Calculated properties

Calculations on Ge$_5$Si$_{11}$ (Pm) with MS2 (remark: doubtful: it includes the strain energy of another functional's geometry) yield an energy of formation of 0.03 eV per atom. With DFT (LDA), we obtain for Zr2TiS6 (P-3m1) (remark: doubtful: it includes the strain energy of another functional's geometry) an energy of formation of -1.49 eV per atom. With DFT-PBEsol, we obtain for Hg$_2$SSe (R-3m) an energy of formation of -0.12 eV per atom. With DFT (LDA), we obtain for SbAlPAs (P3m1) an energy of formation of -0.06 eV per atom. Calculations on Be$_3$ZnO$_4$ (I-42m) with DFT-PBE yield an energy of formation of -2.32 eV per atom. With revPBE, we obtain for ZrHfCN (P4/mmm) (remark: doubtful: it includes the strain energy of another functional's geometry) an energy of formation of -1.32 eV per atom. Calculations on LiNd$_2$AgP$_4$ (P-4m2) with PET-OMat-S (machine-learned potential) yield an energy of formation of -0.89 eV per atom. With PET-OMAD-S (machine-learned potential), we obtain for AuCdSn$_2$ (P-6m2) (P-6m2-ordered, unlike-pair fraction 75%) an energy of formation of -0.09 eV per atom. With PET-OMat-S (machine-learned potential), we obtain for Zn$_5$Se$_4$Te (I-4m2) an energy of formation of -0.65 eV per atom. Calculations on CoMn$_2$O$_4$ (Fd-3m) with WC (remark: not the ground state; doubtful: it includes the strain energy of another functional's geometry) yield an energy of formation of -1.56 eV per atom. Calculations on YSc$_4$N$_5$ (R-3m) with MACE-MPA-0+D3(BJ) (machine-learned potential) yield an energy of formation of -2.04 eV per atom. Calculations on KBiHf$_2$O$_6$ (Amm2) with RPBE yield an energy of formation of -2.57 eV per atom. Calculations on Ge2SnTiO6 (P4/mmm) with DFT-PBE yield an energy of formation of -1.50 eV per atom. With DFT-PBE, we obtain for MnCoSSe (P-6m2) (remark: doubtful) an energy of formation of -0.29 eV per atom. With DFT-PBE, we obtain for Hf3Co3Ni (R-3) an energy of formation of -0.39 eV per atom. Experimentally, PbTiO3 (tetragonal, P4mm) has a formation enthalpy of -1145.2 kJ/mol (298 K). Calculations on PbTiO$_3$ (P4/mbm) with MACE-MPA-0 (machine-learned potential) yield an energy of formation of -2.43 eV per atom.